DFT results

DFT (PBEsol) predicts that diffusion of Ir along the fcc Rh Σ5 (210)[001] symmetric tilt GB (remark: the same calculation in r2SCAN missed its lab check) has a segregation energy relative to the most stable site in bulk Rh (negative = favourable) of -0.02 eV.